- dehydrated amorphous SiO2 with strained, exposed Si sites and 1.4 free OH/nm², C atom (bonded to 2 H, C and S) of intact adsorbed EtSH, 0.69 nm⁻² coverage: r2SCAN+rVV10 (remark: one small patch, and a learned potential made the glass; the surface is metastable, as it has a lower form; at best metastable, as a reacted form is lower) d(C–H) 1.09 Å, internuclear distance of the carbon-carbon bond 1.51 Å, d(C–S) 1.82 Å, z coordinate relative to the highest non-hydrogen atom of the slab without adsorbate 0.6 Å